{"formula": "amorphous SiO₂ film surface with an areal OH density of 4.1/nm²", "case": "reaction O-H* + Ru(chd)(CO)3 → O-Ru(CO)3(chd·H)* (Ru(chd)(CO)3 = tricarbonyl(1,3-cyclohexadiene)ruthenium) at a full inhibitor layer of acetic acid (bound by AcOH + OH* → C2H3O2* + H2O; 3.4 per nm²), less one molecule per cell,, 1.45 nm² periodic slab, gas held at 10 Pa", "xc": "transition-state theory on HSE06-D3(BJ)//r²SCAN+rVV10", "remark": "not checked against measurements; an unconfirmed saddle; one patch of a glass that a learned potential made; the product can fall back, so it assumes a further step that takes 1 s; the slab has a lower form; with estimated vibrations", "log10(net TOF / s⁻¹) at 150 °C, without competing reactions": -17.1, "log10(net TOF / s⁻¹) at 250 °C, without competing reactions": -16.8, "log10(net TOF / s⁻¹) at 350 °C, without competing reactions": -16.6}